DFT results

| formula | case | functional | remark | result |
|---|---|---|---|---|
| alpha-ZnSO4(110) slab | outermost layer O, subsurface O | r2SCAN | - | γ_surf 0.47 J/m2 |
| rutile GeO2 | Al_Ge-Ga_Ge pair | HSE06 | the host may rearrange around Al_Ge–Ga_Ge(+1); shallow levels aren't counted | most positive stable charge state 1 e |